DFT results

1. amorphous SiO2 surface with Si-CH3 species at an areal density of 4.1 nm⁻², N atom (bonded to 3 C; one of 2 alike) of intact adsorbed 1,3-dimethylimidazol-2-ylidene, θ = 0.69 nm⁻²: PBEsol ΔSCF on r²SCAN+rVV10 geometries (remark: not checked against measurements; one small patch, and a learned potential made the glass) core-level N 1s binding-energy shift (relative to N bonded to 3 C in gaseous IMe) 0.62 eV